DD-RSH-CAM with spin-orbit coupling predicts that spinel zinc aluminum selenide has a calculated DD-RSH-CAM minimum direct gap minus fundamental gap of 0.00 eV.